Computed values

* Cd$_3$PbS$_4$ (space group I$\bar{4}$2m): LAK (remark: doubtful: it includes the strain energy of another functional's geometry) enthalpy of formation -0.83 eV atom⁻¹